r²SCAN gives In5Al3As2Sb6 (Pm) a cell length a of 8.965 Å, a cell parameter along the b axis of 4.451 Å and a unit cell dimension c of 12.48 Å.
r²SCAN gives FePd3 (I4/mmm) a cell length a of 3.880 Å and a unit cell dimension c of 7.645 Å.